First-principles data

r2SCAN gives orthorhombic VTcB2 [Imma, #74] a net magnetic moment μ of 0.0 μB per atom.
HSE06+D3 predicts that orthorhombic Hf2Sn2Se5S [Pmn21, #31] has a net magnetic moment μ of 0.0 μB per atom.
r2SCAN gives tetragonal CsTl2CuF5 [P4/mbm, #127] (remark: the magnetic order is undecided) a net magnetic moment μ of 0.1 μB per atom.
r2SCAN predicts that monoclinic La2Be2TiO7 [P21, #4] has a net magnetic moment μ of 0.0 μB per atom.
r2SCAN predicts that tetragonal ZrNbAl [P4/nmm, #129] has a net magnetic moment μ of 0.0 μB per atom.
r2SCAN+D4 gives triclinic H2SeO2Cl2 [P1, #1] a net magnetic moment μ of 0.0 μB per atom.
r2SCAN gives LiOsO2F2 [P21212] a net magnetic moment μ of 0.0 μB per atom.
r2SCAN+rVV10 gives tetragonal KMnTaCl7 [P42/mmc, #131] a net magnetic moment μ of 0.0 μB per atom.
r2SCAN gives RbTl2F7 [I4/mmm] a net magnetic moment μ of 0.0 μB per atom.
r2SCAN predicts that cubic RbAgCl2 [Pa-3, #205] has a net magnetic moment μ of 0.0 μB per atom.
r2SCAN gives Yb3CdIn2 [P-3m1] a net magnetic moment μ of 0.0 μB per atom.
r2SCAN gives Ba2Nb3O9 [P-3m1] a net magnetic moment μ of 0.0 μB per atom.
r2SCAN gives orthorhombic RbBaAuO2 [Cmcm, #63] a net magnetic moment μ of 0.0 μB per atom.
PBE predicts that trigonal Be2BO2N [P3m1, #156] has a net magnetic moment μ of 0.0 μB per atom.
r2SCAN+rVV10 predicts that tetragonal TlCdF3 (thallium cadmium fluoride) [I4/mcm, #140] has a net magnetic moment μ of 0.0 μB per atom.
PBE predicts that tetragonal Sc3Rh5B2 [P4/mbm, #127] has a net magnetic moment μ of 0.0 μB per atom.
r2SCAN predicts that trigonal Bi2Th3O6Se3 [P-3m1, #164] has a net magnetic moment μ of 0.0 μB per atom.
r2SCAN+rVV10 gives monoclinic Pd2S3Cl [C2/m, #12] a net magnetic moment μ of 0.0 μB per atom.
PBE gives cubic ZrAg2Zn [Fm-3m, #225] a net magnetic moment μ of 0.0 μB per atom.
PBE gives rhombohedral Cu2MnVCl6 [R-3, #148] a net magnetic moment μ of 0.2 μB per atom.
r2SCAN gives tetragonal Mn5Co3Sb4 [P-42m, #111] a net magnetic moment μ of 0.0 μB per atom.
As measured, MnAu2 (I4/mmm) has a saturation moment per atom of 1.16 μB (tetragonal, in a saturating field, field-induced ferromagnetic state, extrapolated to infinite field and 0 K, magnetization). r2SCAN predicts that tetragonal MnAu2 [I4/mmm, #139] has a net magnetic moment μ of 1.4 μB per atom.
r2SCAN+rVV10 predicts that tetragonal CuGaGeTe4 [I-4, #82] has a net magnetic moment μ of 0.0 μB per atom.
r2SCAN+rVV10 predicts that triclinic CsGaSn2Te6 [P1, #1] has a net magnetic moment μ of 0.0 μB per atom.
r2SCAN predicts that tetragonal FeAsO4 (ferric arsenate) [I41md, #109] has a net magnetic moment μ of 0.0 μB per atom.
r2SCAN predicts that Ba3Pt3F16 [P-1] has a net magnetic moment μ of 0.0 μB per atom.
r2SCAN gives LiCu2F6 [C2] a net magnetic moment μ of 0.3 μB per atom.
r2SCAN predicts that orthorhombic Ru2MnGe [Cmcm, #63] has a net magnetic moment μ of 0.0 μB per atom.
r2SCAN+U gives orthorhombic CsMgVF6 [Imma, #74] a net magnetic moment μ of 0.0 μB per atom.
r2SCAN+U gives monoclinic Ca4Mn3O7 [C2/m, #12] a net magnetic moment μ of 0.0 μB per atom.
r2SCAN+U predicts that monoclinic MoO2 (molybdenum dioxide) [C2/m, #12] has a net magnetic moment μ of 0.7 μB per atom.
PBE predicts that monoclinic Er3O3BrCl2 [C2/m, #12] (remark: 4f moments left out) has a net magnetic moment μ of 0.0 μB per atom.